Simulation summary

Crystal	Symmetry	System	Functional	Remark	Result
(100)-oriented alluaudite-type Na$_{3}$In$_{2}$(PO$_{4}$)$_{3}$ surface	-	outermost layer O, subsurface O and Na$_{3}$P, from the bulk band edges	DFT-r2SCAN	-	ionization energy 7.6 eV
ZnBeTe$_{2}$	Pmn2$_{1}$, #31	interstitial Te	r2SCAN+rVV10 with HSE06 band edges	-	number of unpaired electrons in the 0 charge state 0.00; number of unpaired electrons in the -1 charge state 1; number of unpaired electrons in the -2 charge state 0.00
(001)-oriented V$_{2}$MnRu surface	P4/mmm, #123	outermost layer a half layer of Ru, subsurface V	DFT-r2SCAN	-	azimuthally averaged tensile surface stress 1.7 N/m
PdPS	Pbcn, #60	vacant S site	DFT-HSE06	-	trap level E$_{t}$ − E$_{v}$ (0/−) 1.47 eV; trap depth E$_{c}$ − E$_{t}$ (0/−) 0.34 eV
o-Zr$_{3}$N$_{4}$	-	vacant N site, Wyckoff 4c, x = 0.01, y = 0.25, z = 0.77, at equilibrium with the competing phases the host would decompose into	r2SCAN with HSE06 band edges	further charges may be stable	defect formation energy ΔH$_{D}$,q (q = +3, E$_{F}$ = E$_{V}$) -2.19 eV; defect formation energy ΔH$_{D}$,q (q = +2, E$_{F}$ = E$_{V}$) -1.01 eV; defect formation energy ΔH$_{D}$,q (q = +1, E$_{F}$ = E$_{V}$) 0.46 eV
(010)-oriented BaZnP$_{2}$O$_{7}$ surface	P$\bar{1}$, #2	outermost layer O, subsurface O and O	DFT-r2SCAN	-	outward relaxation of surface O atoms relative to the slab center -0.06 Å
(102)-oriented ScAsS surface	Pnma, #62	outermost layer As, subsurface S	DFT-r2SCAN	-	outward relaxation of surface As atoms relative to the slab center 0.14 Å
Dy2O3	Ia-3	Si on O's site	DD-RSH-CAM	4f levels left out	trap level E$_{t}$ − E$_{v}$ (4+/3+) 4.42 eV; trap depth E$_{c}$ − E$_{t}$ (4+/3+) 2.49 eV; trap level E$_{t}$ − E$_{v}$ (0/2−) 5.84 eV; trap depth E$_{c}$ − E$_{t}$ (0/2−) 1.07 eV
ordered Hf$_{0.5}$Zr$_{0.5}$O$_{2}$	Pc, #7	Sc-W pair (Sc$_{Hf}$–W$_{Hf}$), ordered alloy phase	DFT-HSE06	-	metastable trap level E$_{t}$ − E$_{v}$ (2−/3−) 5.15 eV; metastable trap depth E$_{c}$ − E$_{t}$ (2−/3−) 0.44 eV
double perovskite Sr₂MgUO₆	-	O vacancy (VO), Wyckoff site 4e at 0.18, 0.21, 0.46, growth conditions giving the lowest defect formation energy	r2SCAN with HSE06 band edges	further charges may be stable	formation energy (E$_{F}$ = E$_{g}$/2) 1.10 eV
Ca$_{2}$TiSnSi$_{2}$O$_{10}$	P$\bar{1}$, #2	vacant Si site, defect formation energy minimized over growth conditions	r2SCAN with HSE06 band edges	further charges may be stable	defect formation energy ΔH$_{D}$,q (q = -2, E$_{F}$ = E$_{V}$) 10.58 eV; defect formation energy ΔH$_{D}$,q (q = -3, E$_{F}$ = E$_{V}$) 13.10 eV; defect formation energy ΔH$_{D}$,q (q = -4, E$_{F}$ = E$_{V}$) 15.95 eV
Rb2CrF5	Pnma	(101) surface, ending in Rb over 2 F	r2SCAN+U	-	local moment on the chromium atoms nearest the surface 2.34 μ_B
Mg3ZnIn2	P4/mmm	(001) surface, ending in half a plane of Mg over In	DFT-r2SCAN	-	work function Φ 3.6 eV
Sc$_{3}$InN$_{0.25}$C$_{0.75}$	Pm$\bar{3}$m, #221	disordered solid solution	DFT-r2SCAN	-	mean Sc–N NN distance 2.25 Å; mean Sc–C NN distance 2.26 Å
Na2NiCrF7	Imma	(010) surface, ending in half a plane of NaNiF over 2 F	r2SCAN+U	-	local moment on the nickel atoms nearest the surface 1.67 μ_B; local moment on the chromium atoms nearest the surface 2.35 μ_B
Sr$_{2}$V$_{0.267}$Fe$_{0.733}$O$_{4}$	I4/mmm, #139	disordered solid solution	DFT-HSE06	-	theoretical band gap E$_{g}$ 0.8 eV